bare tungsten(110), reaction SiMe(NMe2)3 → SiMe(NMe2)2* + NMe2* (SiMe(NMe2)3 = tris(dimethylamino)(methyl)silane), 1.13 nm² cell | r2SCAN+rVV10 | qB(reacting W, TS) from Bader charge analysis: 0.25 e | qB(reacting Si, TS) from Bader charge analysis: 2.27 e | qB(reacting N, TS) from Bader charge analysis: -1.31 e